[GGA-PBEsol] BaRu2As2, (101) film, about 8 Å thick (on the ordered crystal's own axes): density of states within about 0.2 eV of the Fermi level = 0.984 states/eV per atom
[SOGGA] tetragonal GdMn2Si2(100) surface in I4/mmm, slab thickness = 7.7 Å: density of states within about 0.2 eV of the Fermi level = 0.719 states/eV per atom, spin polarisation near the Fermi level = -21.46 %, largest spin moment on one atom = 6.745 μB
[mBEEF] orthorhombic Co3Ni(100) surface in Pmmn, slab thickness = 6.0 Å: density of states within about 0.2 eV of the Fermi level = 0.570 states/eV per atom, spin polarisation near the Fermi level = -55.96 %, largest spin moment on one atom = 1.915 μB
[HSE] MgAg2Cu, (100)-oriented film, film thickness ca. 10 Å, Miller indices {110} in the underlying tetragonal lattice, Au substitution at the outermost Ag positions: density of states within about 0.2 eV of the Fermi level = 0.286 states/eV per atom
[TM] orthorhombic HfPt3Pd4 in Immm: density of states within about 0.2 eV of the Fermi level = 0.876 states/eV per atom
[r²SCAN] monoclinic Mg2Pd2In3(110) surface in C2/m, slab thickness = 7.8 Å: density of states within about 0.2 eV of the Fermi level = 0.392 states/eV per atom
[r2SCAN+SOC] tetragonal Ir2PdSi2(100) surface in P4/mbm, slab thickness = 7.0 Å: density of states within about 0.2 eV of the Fermi level = 0.471 states/eV per atom
[HSE] Pd7Ag2, (10-11)-oriented film, ~11 Å thick ({311} of the parent cubic lattice), outermost Ag replaced by Cd: density of states within about 0.2 eV of the Fermi level = 0.784 states/eV per atom
[GGA-PBEsol] Mg3VRh4 in P4/mmm, (110) surface, 4.3 Å film: density of states within about 0.2 eV of the Fermi level = 0.812 states/eV per atom, largest spin moment on one atom = 0.000 μB
[HLE17] TiNi4Al5 in P4/mmm: density of states within about 0.2 eV of the Fermi level = 0.463 states/eV per atom
[r2SCAN-L] rhombohedral Sc4S(10-11) surface in R-3m, slab thickness = 11.7 Å: density of states within about 0.2 eV of the Fermi level = 1.196 states/eV per atom
[HSE] tetragonal Co2PtAl3(110) surface in P4/mmm, slab thickness = 7.9 Å: density of states within about 0.2 eV of the Fermi level = 0.316 states/eV per atom, spin polarisation near the Fermi level = -0.91 %, largest spin moment on one atom = 1.669 μB
[LDA] rhombohedral Ag4CuS2(0001) surface in R-3m, slab thickness = 21.3 Å: density of states within about 0.2 eV of the Fermi level = 0.390 states/eV per atom
[GAM] trigonal K2PdNiH6 in P-3m1: density of states within about 0.2 eV of the Fermi level = 0.100 states/eV per atom
[r2SCAN+D3(BJ)] orthorhombic TaMoTe4 in Pmn2_1, 2D sheet, layer count 1: density of states within about 0.2 eV of the Fermi level = 0.299 states/eV per atom
[GGA-PBEsol] Nb7Ru in I4/mmm: density of states within about 0.2 eV of the Fermi level = 0.783 states/eV per atom, shear modulus (Hill average) = 69.85 GPa, Young's modulus (Hill average) = 187.9 GPa, elastic constant C11 = 288.2 GPa, elastic constant C12 = 179.8 GPa, elastic constant C13 = 140.8 GPa
[LDA] rhombohedral Mo6Ni7(10-11) surface in R-3m, slab thickness = 12.1 Å: density of states within about 0.2 eV of the Fermi level = 1.290 states/eV per atom
[r²SCAN] rhombohedral SrMg2Rh(11-20) surface in R3m, slab thickness = 11.5 Å: density of states within about 0.2 eV of the Fermi level = 0.517 states/eV per atom
[GGA-PBEsol] Ti2ZnGe3, (110)-oriented film, ~8 Å thick, indexed on the ordered crystal's axes, outermost Ti replaced by Zr: density of states within about 0.2 eV of the Fermi level = 0.522 states/eV per atom
[r²SCAN] Ru2AuAl3, (110) film, about 11 Å thick (on the ordered crystal's own axes), with In for the outermost Al: density of states within about 0.2 eV of the Fermi level = 0.535 states/eV per atom
[r²SCAN] Nb4Sn3 in I4/mmm, (101) surface, 7.0 Å film: density of states within about 0.2 eV of the Fermi level = 0.619 states/eV per atom
[r²SCAN] monoclinic La6PAs5(010) surface in C2/m, slab thickness = 6.5 Å: density of states within about 0.2 eV of the Fermi level = 0.494 states/eV per atom
[HISS] rhombohedral CoNiSn4 in R-3m: density of states within about 0.2 eV of the Fermi level = 0.235 states/eV per atom
[GGA-PBEsol] orthorhombic HfNiGe(100) surface in Pnma, slab thickness = 6.4 Å: density of states within about 0.2 eV of the Fermi level = 0.621 states/eV per atom